- gaseous BH(OiPr), name: hydrido(isopropoxo)boron: ωB97X-D3(BJ) zero-point energy EZP 2.987 eV
- gaseous SiHF2Br⁻, doublet, anion of: bromodifluorosilane: ωB97X-D3(BJ) zero-point energy EZP 0.379 eV, lowest harmonic vibrational frequency 136 cm⁻¹, maximum harmonic vibrational wavenumber 2121 cm⁻¹
- gaseous CoMe, name: methylcobalt: ωB97X-D3(BJ) zero-point energy EZP 0.937 eV, lowest harmonic vibrational frequency 531 cm⁻¹, maximum harmonic vibrational wavenumber 3140 cm⁻¹
- gaseous AuBr, name: gold monobromide: ωB97X-D3(BJ) zero-point energy EZP 0.016 eV, harmonic frequency ωe 262 cm⁻¹
- gaseous TaCl2I⁺, doublet, cation of: dichloroiodotantalum: ωB97X-D3(BJ) zero-point energy EZP 0.088 eV
- gaseous InH3(OH2), name: aquatrihydridoindium: ωB97X-D3(BJ) zero-point energy EZP 1.154 eV, lowest harmonic vibrational frequency 115 cm⁻¹, maximum harmonic vibrational wavenumber 3925 cm⁻¹
- gaseous (SiMe2O)3, name: hexamethylcyclotrisiloxane: ωB97X-D3(BJ) zero-point energy EZP 6.523 eV
- gaseous GaBr3(SMe2)⁺, doublet, cation of: tribromo(dimethyl sulfide)gallium: ωB97X-D3(BJ) zero-point energy EZP 2.213 eV
- gaseous TeH(NMe2)⁻, doublet, in loosely held pieces, anion of: (dimethylamido)hydridotellurium: ωB97X-D3(BJ) zero-point energy EZP 2.278 eV
- gaseous YMeCl2⁻, doublet, anion of: dichloro(methyl)yttrium: ωB97X-D3(BJ) zero-point energy EZP 0.945 eV, lowest harmonic vibrational frequency 33 cm⁻¹, maximum harmonic vibrational wavenumber 3068 cm⁻¹
- gaseous Mn(CO)2⁻, triplet, anion of: dicarbonylmanganese: ωB97X-D3(BJ) (remark: a ground state's spin is unsure) zero-point energy EZP 0.377 eV, lowest harmonic vibrational frequency 70 cm⁻¹, maximum harmonic vibrational wavenumber 1876 cm⁻¹
- gaseous LaCp3, name: tris(cyclopentadienyl)lanthanum: ωB97X-D3(BJ) zero-point energy EZP 6.878 eV
- gaseous AlCl(NCO), name: chloro(isocyanato)aluminium: ωB97X-D3(BJ) zero-point energy EZP 0.408 eV, lowest harmonic vibrational frequency 49 cm⁻¹, maximum harmonic vibrational wavenumber 2365 cm⁻¹
- gaseous PMe3⁺, doublet, cation of: trimethylphosphine: ωB97X-D3(BJ) zero-point energy EZP 3.075 eV
- gaseous In(vinyl)⁺, doublet, cation of: vinylindium: ωB97X-D3(BJ) zero-point energy EZP 1.073 eV, lowest harmonic vibrational frequency 179 cm⁻¹, maximum harmonic vibrational wavenumber 3219 cm⁻¹
- gaseous Mo(C6H6)(CO)⁺, doublet, cation of: (benzene)(carbonyl)molybdenum: ωB97X-D3(BJ) zero-point energy EZP 3.026 eV
- gaseous GeCl2I2⁺, doublet, cation of: dichlorodiiodogermane: ωB97X-D3(BJ) zero-point energy EZP 0.125 eV, lowest harmonic vibrational frequency 76 cm⁻¹, maximum harmonic vibrational wavenumber 522 cm⁻¹
- gaseous B(CF3)Cl2, name: dichloro(trifluoromethyl)borane: ωB97X-D3(BJ) zero-point energy EZP 0.577 eV, lowest harmonic vibrational frequency 20 cm⁻¹, maximum harmonic vibrational wavenumber 1347 cm⁻¹
- gaseous PbBr⁻, triplet, anion of: lead monobromide: ωB97X-D3(BJ) zero-point energy EZP 0.010 eV, harmonic frequency ωe 165 cm⁻¹
- gaseous SiMe2I, name: iododimethylsilicon: ωB97X-D3(BJ) zero-point energy EZP 2.038 eV
- gaseous Co(CO)(NO)(N2)⁻, doublet, anion of: carbonyl(dinitrogen)(nitrosyl)cobalt: ωB97X-D3(BJ) zero-point energy EZP 0.606 eV, lowest harmonic vibrational frequency 56 cm⁻¹, maximum harmonic vibrational wavenumber 2161 cm⁻¹
- gaseous HfCl4(CO), name: carbonyltetrachlorohafnium: ωB97X-D3(BJ) zero-point energy EZP 0.328 eV, lowest harmonic vibrational frequency 52 cm⁻¹, maximum harmonic vibrational wavenumber 2300 cm⁻¹
- gaseous Re(NH2)⁻, sextet, anion of: amidorhenium: ωB97X-D3(BJ) (remark: a structure keeps a stray imaginary mode) zero-point energy EZP 0.599 eV
- gaseous SnFI⁻, doublet, anion of: fluoroiodotin: ωB97X-D3(BJ) zero-point energy EZP 0.047 eV